Calculated properties

* HfTi3N4 (No. 12), -1% isotropic strain within the (100) plane: PET-OMAD-S (machine-learned potential) volume per atom 10 Å3/atom
* Ti4Pt3NiGe4 (No. 160): SCAN electron effective mass m* 2.29 m_0
* PbSi9 (No. 119): GFN1-xTB (tight binding) bulk modulus K 73 GPa
* Ge3Si5 (No. 6), -2.4% [100] uniaxial strain, lateral dimensions fixed: PET-OMat-S (machine-learned potential) energy relative to the unstrained structure 5.922 meV atom⁻¹, uniaxial stress (tension positive) -3.732 GPa